First-principles data

* Al₂Ge₃Mg₃P₈ [P4̄, No. 81]: DFT-HSE06 calculated least direct gap 2.07 eV, calculated band gap with spin-orbit coupling 2.04 eV